DFT results

- Bi2HfMgNi2 (Fdd2, orthorhombic), neutral missing hafnium atom (VHf), supercell size: 24 atoms, reference: pure elements: HSE06 hybrid DFT (remark: doubtful: it includes the strain energy of another functional's geometry) formation energy 2.8 eV
- 1T-hafnium disulphide, 2D form, 2-layer: r²SCAN+D3(BJ) conduction band minimum below the vacuum level 5.1 eV
- PdTa (P4/nmm, tetragonal), molybdenum substitutional on palladium (MoPd), 1 out of 16: MACE-MPA-0 (machine-learned potential) substitution energy 1.3 eV
- CaO6Sr5 (C2/m, monoclinic): DFT (PBEsol) mean atomic volume 16 Å3/atom
- CdMg3Te4 (P-4m2, tetragonal), iodine substitutional on tellurium (ITe) (next to 2 Cd and 2 Mg), 1 out of 16: r2SCAN meta-GGA substitution energy 1.4 eV
- YSb4Te7 (P-3m1), Nb substituting for Sb (6-fold site), 1 in 12: rVV10 density of electronic states g(E) within roughly 0.4 eV on either side of the Fermi level 0.584 states/eV per atom
- Cd3Mg3S5Te (Cm, monoclinic), neutral magnesium-on-cadmium antisite defect (MgCd) (site 3 of 3), 36 atoms per supercell: DD-r²SCANH theoretical widest DOS gap near the Fermi level EF 2.924 eV, theoretical energy gap between occupied and unoccupied states 2.924 eV
- BaCaCo5Ge4 (Cm, monoclinic): PET-OMat-S (machine-learned potential) GH 29.72 GPa, aggregate Young's modulus Y (VRH) 75.63 GPa, highest Γ-point phonon frequency of the simulation cell 349.0 cm⁻¹, mixing energy relative to Ba2Co5Ge4 and Ca2Co5Ge4 in the C2/m structure 24.03 meV per atom, Poisson's ratio from the Hill-averaged bulk and shear moduli 0.272, speed of sound (longitudinal, polycrystalline) 3.863 km s⁻¹
- Cs2Se4TlV (I-42m, tetragonal): r²SCAN+SOC (remark: doubtful) harmonic average of the effective mass of holes over crystal directions 1.608 m_0
- Ca2Ga2O5 (Ima2, orthorhombic), copper substitutional on gallium (CuGa) (6-fold site), 1 out of 8: M05-2X theoretical widest DOS gap near the Fermi level EF 5.920 eV, theoretical energy gap between occupied and unoccupied states 5.920 eV
- AsScTeY (R3m, rhombohedral), (11-20) facet, 4.0 Å thin film: DFT-LDA theoretical VBM–CBM gap 0.0 eV
- Ca4CuSe5 (Immm, orthorhombic): DFT-LDA density of electronic states g(E) within roughly 0.4 eV on either side of the Fermi level 0.429 states/eV per atom
- AlBaPdSr (R3m, rhombohedral), neutral aluminum-on-palladium antisite defect (AlPd), supercell size: 28 atoms, reference: pure elements: DFT (PBEsol) formation energy 1.2 eV
- NTi5 (C2/c, monoclinic): OFR2 density of electronic states g(E) within roughly 0.4 eV on either side of the Fermi level 0.888 states/eV per atom
- cubic Laves phase Ir2Pu, zirconium substitutional on plutonium (ZrPu), 1 out of 8: DFT (PBEsol) density of electronic states g(E) within roughly 0.4 eV on either side of the Fermi level 2.000 states/eV per atom, spin polarisation near the Fermi level 67.47 %, total magnetic moment per cell 33.67 μ_B, highest spin magnetic moment among all atomic sites 4.745 μ_B
- Au2Cu4MgZn (C222, orthorhombic): HSE06 hybrid DFT mean atomic volume 14 Å3/atom